First-principles data

crystal & case & theory & remark & result \\
\hline
a free-standing (110) film of 4 cation layers cut from tetragonal (P42/nmc) ZrO2 & indexed on a 3.6 × 3.6 × 5.2 Å cell, in-plane lattice relaxed, with areas as cut, bare, held to its symmetry & HSE06 on r2SCAN+rVV10 geometries & this method missed its lab check; keeps its phase only while its symmetry is held; the k-mesh can miss a band edge & mean bulk-based ionization potential (IP) of the top and bottom surfaces 9.02 eV \\
vacuum-separated HfO2 (101) slab containing 8 cation planes and constructed from the non-centrosymmetric orthorhombic structure (space group Pca2_1) & c-axis polarization, 1×2 surface periodicity, positive face gaining and negative face losing 1 O²⁻ per 73 Å² & r2SCAN+rVV10 & not checked against measurements; the k-mesh can miss a band edge & surface ionization energy at the positive end of the polarization 6.77 eV; ionization potential of the negatively polarized surface 6.14 eV; electron affinity E_vac − E_C on the side with positive bound polarization charge 2.65 eV; electron affinity of the negative polar surface 2.02 eV; computed band gap E_g (counting any surface states) 4.12 eV \\